First-principles data

Formula  Symmetry  System  Theory  Result  experiment
wurtzite BeTe  -  (0001) biaxial strain, ε_∥ = -3.6%, ε_⊥ = 0  GGA-PBE  lowest ω_opt(Γ) (< 0 if imaginary) 66.66 1/cm; mean clamped-ion dielectric constant 7.555  unstrained BeTe (zinc blende, F-43m): electronic permittivity 7 (298 K, infrared reflection)
Sn2FeNbO6  Amm2  -  PET-OMat-S (machine-learned potential)  lowest ω_opt(Γ) (< 0 if imaginary) 72.56 1/cm  -
SrPbZr2O6  Pmm2  -  SevenNet-l3i5 (machine-learned potential)  lowest ω_opt(Γ) (< 0 if imaginary) 58.35 1/cm  -
Cu2InAlTe4  I-4  -  PBE+D3  lowest ω_opt(Γ) (< 0 if imaginary) 24.26 1/cm  -
Ta3TiSi4  Pm-3m  -  PET-OMat-S (machine-learned potential)  lowest ω_opt(Γ) (< 0 if imaginary) -86.57 1/cm  -
HfWSiPd  Pmmm  lattice parameters set to HfWSiGe values  GGA-PBE  lowest ω_opt(Γ) (< 0 if imaginary) 62.11 1/cm  -
Al2PSb  R3m  (0001) biaxial strain, ε_∥ = +2%, ε_⊥ = 0  GGA-PBEsol  lowest ω_opt(Γ) (< 0 if imaginary) 72.89 1/cm  -
CdI2-type TiTe2  -  -  optB88-vdW  lowest ω_opt(Γ) (< 0 if imaginary) 100.4 1/cm  -
TiGe  P6_3/mmc  -  GGA-PBE  lowest ω_opt(Γ) (< 0 if imaginary) 102.3 1/cm  -
MgPbAs2  P3m1  -  PET-OMAD-S (machine-learned potential)  lowest ω_opt(Γ) (< 0 if imaginary) 40.83 1/cm  -
Ag3Bi2SbS6  P-3m1  -  SevenNet-l3i5 (machine-learned potential)  lowest ω_opt(Γ) (< 0 if imaginary) -58.74 1/cm  -
tetragonal LiH2N  -  under biaxial strain of -4.5% in the (110) plane  r²SCAN  lowest ω_opt(Γ) (< 0 if imaginary) 73.20 1/cm; mean clamped-ion dielectric constant 2.660; directionally averaged long-wavelength refractive index 1.631  -